First-principles data

W₂MoSi₆ (#12) by PBEsol → D(E) averaged from about 0.4 eV below to about 0.4 eV above E_F 0.125 states/eV per atom
Fe2Co3Ni3 (P-4m2) by PBEsol → D(E) averaged from about 0.4 eV below to about 0.4 eV above E_F 0.888 states/eV per atom, largest local magnetic moment (spin contribution) 2.686 μB
Mo₂CuNiAl₈ (#123), Sn-on-Al substitution (SnAl), 1/16 substitution by r²SCAN+rVV10 → D(E) averaged from about 0.4 eV below to about 0.4 eV above E_F 0.180 states/eV per atom
LiPt₂ (#227), Bi-on-Li substitution (BiLi), 25% Bi substitution by LAK → D(E) averaged from about 0.4 eV below to about 0.4 eV above E_F 0.448 states/eV per atom